Calculated properties

When MgPa2O6 (Pnnm, no. 58) is calculated with DFT-r2SCAN, the electron effective mass is 26.00 m0.
We ran r2SCAN shifted to the HSE06 gap on Na3Ac2(BO3)3 (Amm2) and found that its refractive index na at 589 nm is 1.70, its real part of the refractive index for E ∥ b at 589 nm is 1.70 and its nc(589 nm) is 1.69.
We ran DFT-r2SCAN on Ta5Ru (P4/mmm) and found that its real permittivity ε′ at 633 nm is -5.2 and its imaginary part of the dielectric function at 633 nm is 24.
We ran DFT-r2SCAN on NaTiSe2 (R-3m, no. 166) and found that its formation enthalpy is -1.40 eV atom⁻¹.